Simulation summary

Calculations on Ge₂Y₂Te₅ [P3̄m1, no. 164] ((0001) in-plane biaxial strain of +0.75%) with rVV10 yield a volume of 32 Å^3/atom.
With MACE-MPA-0 (machine-learned potential), we obtain for Mo₆PtAl [Pm3̄, no. 200] a volume of 16 Å^3/atom.
Calculations on Pb₂ZnSe₃ [I4/mmm, no. 139] with optB88-vdW yield a volume of 27 Å^3/atom.
With revPBE, we obtain for HfZr2MoO8 [Pmm2] a largest local magnetic moment (spin contribution) of 1.689 μ_B.
With PBEsol, we obtain for InAlSb₂ [P3m1, no. 156] (-1% strain applied along the [112̄0] axis) a hole effective mass mh* harmonically averaged over directions of 0.083 mₑ, a strain energy Es of 0.675 meV atom⁻¹ and a uniaxial stress σ (positive in tension) of -0.685 GPa.
With PBEsol, we obtain for ZnSe ((001) in-plane biaxial strain of +0.5%) a strain energy Es of 0.227 meV atom⁻¹ and a direction-averaged in-plane stress σip (positive for tension) of 0.390 GPa.
Calculations on a sheet of W₂S₃Se (at the lattice parameters of Re₂S₃Se) with r2SCAN yield a calculated direct band gap of 1.892 eV.
Calculations on Sn3SiO8 [Cmmm] (+3% uniaxial strain along [001]) with PBE yield a min. optical phonon freq. at Γ (imag. as negative) of 120.5 cm-1.
Calculations on SnPbBr₄ [P2/m, no. 10] (+3.6% [010]/[001] shear strain) with rVV10 yield an electron band mass of 0.37 mₑ.
Calculations on Sn₂GeSi [Pmm2, no. 25] (+2% (001) biaxial strain, out-of-plane dimension fixed) with LDA (remark: without LO-TO splitting) yield a highest optical phonon frequency at Γ of 326 cm-1.
Calculations on Pb₂InNbO₆ [P4/mmm, no. 123] with MACE-MPA-0 (machine-learned potential) (remark: without LO-TO splitting) yield a highest optical phonon frequency at Γ of 719 cm-1.
With r2SCAN+rVV10, we obtain for SnSi₄C₃Ge₂ [R3m, no. 160] (at 4.5 GPa) a N(E) within ~0.2 eV of EF of 0.146 states/eV per atom.